First-principles data

* NbTa4C4 (I4/m, tetragonal), dilute Se solute: r2SCAN E_sol(Se) 2.97 eV, selenium solution energy E_sol at saturation 4.29 eV, ΔV_rel(Se) 13.4 Å³